Simulation summary

FeSeO (P21/c), (010) surface, 5.2 Å film | PBEsol | mean density of states in a window of roughly ±0.2 eV centred on E_F: 0.740 states/eV per atom | electron spin polarization in an energy window around E_F: 9.65 % | maximum site-projected spin moment: 1.516 μ_B
Ti2VSn (110) (P4/mmm, tetragonal), 11.7 Å film | mBEEF | mean density of states in a window of roughly ±0.2 eV centred on E_F: 1.064 states/eV per atom
FeIn2Se4 (101) (I-42m, tetragonal), 5.1 Å film | PBEsol | mean density of states in a window of roughly ±0.2 eV centred on E_F: 0.596 states/eV per atom | electron spin polarization in an energy window around E_F: -99.99 % | maximum site-projected spin moment: 3.142 μ_B
SnTiNb2S8 (C2), sheet, 2 layers | LDA | mean density of states in a window of roughly ±0.2 eV centred on E_F: 0.415 states/eV per atom
YZn2Ga, (10-10)-oriented film, about 7 Å thick (on the ordered crystal's own axes) | HSE06 (remark: doubtful) | mean density of states in a window of roughly ±0.2 eV centred on E_F: 0.343 states/eV per atom
USi (Pnma, orthorhombic) | r2SCAN | mean density of states in a window of roughly ±0.2 eV centred on E_F: 1.272 states/eV per atom | electron spin polarization in an energy window around E_F: 35.56 % | maximum site-projected spin moment: 1.933 μ_B
TiNbAu (100) (P4/nmm, tetragonal), 8.3 Å film | PBEsol | mean density of states in a window of roughly ±0.2 eV centred on E_F: 0.960 states/eV per atom
CrCo (Pmma) | r²SCAN-L | mean density of states in a window of roughly ±0.2 eV centred on E_F: 1.096 states/eV per atom | Fermi velocity averaged over the Fermi surface: 2.998 10⁵ m/s
Y6GaAs2 (10-10) (P-62m, hexagonal), 6.8 Å film | r2SCAN | mean density of states in a window of roughly ±0.2 eV centred on E_F: 1.039 states/eV per atom
PtPd3Bi8 (0001) (R-3, rhombohedral), 11.7 Å film | r²SCAN+SOC | mean density of states in a window of roughly ±0.2 eV centred on E_F: 0.450 states/eV per atom
YRuRhSn (110) (F-43m, cubic), 4.6 Å film | PBEsol (remark: doubtful) | mean density of states in a window of roughly ±0.2 eV centred on E_F: 0.766 states/eV per atom
MoBiO4 (Pnc2), (010) surface, 5.4 Å film | LDA | mean density of states in a window of roughly ±0.2 eV centred on E_F: 0.479 states/eV per atom | maximum site-projected spin moment: 0.000 μ_B
VW2Si6 (I4/mmm, tetragonal) | PBEsol | mean density of states in a window of roughly ±0.2 eV centred on E_F: 0.272 states/eV per atom | shear modulus (VRH average): 179.1 GPa | E_VRH: 421.0 GPa | elastic stiffness coefficient c11: 364.4 GPa | elastic stiffness coefficient c12: 157.3 GPa | elastic stiffness coefficient c13: 99.09 GPa
ScAgCuIn (110) (F-43m, cubic), 6.9 Å film | r²SCAN+D3(BJ) | mean density of states in a window of roughly ±0.2 eV centred on E_F: 0.636 states/eV per atom
Mg2Y3Sc (101) (P4/mmm, tetragonal), 10.4 Å film | r2SCAN | mean density of states in a window of roughly ±0.2 eV centred on E_F: 1.393 states/eV per atom
Ca2AgIn (110) (Pmma, orthorhombic), 9.1 Å film | PBEsol | mean density of states in a window of roughly ±0.2 eV centred on E_F: 0.742 states/eV per atom
Rh2Pt (100) (I4/mmm, tetragonal), 4.1 Å film | r²SCAN+SOC | mean density of states in a window of roughly ±0.2 eV centred on E_F: 1.770 states/eV per atom
Sc3SeS2 (Immm) | MS-B86bl | mean density of states in a window of roughly ±0.2 eV centred on E_F: 0.526 states/eV per atom
ZrCrGe (P-62m, hexagonal) | MS-PBEl | mean density of states in a window of roughly ±0.2 eV centred on E_F: 0.429 states/eV per atom | electron spin polarization in an energy window around E_F: 4.20 % | maximum site-projected spin moment: 2.201 μ_B
Co5Pd2 (C2/m, monoclinic) | HSE06 | mean density of states in a window of roughly ±0.2 eV centred on E_F: 0.321 states/eV per atom | electron spin polarization in an energy window around E_F: -32.37 % | maximum site-projected spin moment: 2.239 μ_B
CrGe (10-10) (P6/mmm, hexagonal), 14.3 Å film | LDA | mean density of states in a window of roughly ±0.2 eV centred on E_F: 0.838 states/eV per atom
Ru2CoNi (11-20) (P-6m2, hexagonal), 7.8 Å film | LDA | mean density of states in a window of roughly ±0.2 eV centred on E_F: 1.639 states/eV per atom | electron spin polarization in an energy window around E_F: 2.34 % | maximum site-projected spin moment: 1.462 μ_B
ScAuAgGa (F-43m) | vdW-DF | mean density of states in a window of roughly ±0.2 eV centred on E_F: 0.387 states/eV per atom | Fermi velocity averaged over the Fermi surface: 6.422 10⁵ m/s
Y2ScRh3 (Cmmm) | vdW-DF3-opt1 (remark: doubtful) | mean density of states in a window of roughly ±0.2 eV centred on E_F: 0.423 states/eV per atom
LaCoNiP2 (I-4m2), (100) surface, 7.6 Å film | HSE12 | mean density of states in a window of roughly ±0.2 eV centred on E_F: 0.202 states/eV per atom | electron spin polarization in an energy window around E_F: 43.50 % | maximum site-projected spin moment: 1.805 μ_B
Ta4Mo (100) (I4/m, tetragonal), 10.9 Å film | r2SCAN | mean density of states in a window of roughly ±0.2 eV centred on E_F: 0.969 states/eV per atom
Au2SnSb (11-20) (R3m, rhombohedral), 4.1 Å film | vdW-DF-cx | mean density of states in a window of roughly ±0.2 eV centred on E_F: 0.469 states/eV per atom
BaSc2S3 (P-3m1), (11-20) surface, 5.7 Å film | r2SCAN | mean density of states in a window of roughly ±0.2 eV centred on E_F: 0.442 states/eV per atom
Ba2PtCuZn6 (R-3m, rhombohedral) | r²SCAN-L | mean density of states in a window of roughly ±0.2 eV centred on E_F: 0.533 states/eV per atom
SrPd2Al (R-3m, rhombohedral) | optB88-vdW | mean density of states in a window of roughly ±0.2 eV centred on E_F: 0.462 states/eV per atom | Fermi velocity averaged over the Fermi surface: 6.261 10⁵ m/s
Zr2Ga (11-20) (P63/mmc, hexagonal), 9.6 Å film | GAM | mean density of states in a window of roughly ±0.2 eV centred on E_F: 1.173 states/eV per atom
Rh3In (100) (Pmmn, orthorhombic), 6.8 Å film | rMS-RPBEl | mean density of states in a window of roughly ±0.2 eV centred on E_F: 1.216 states/eV per atom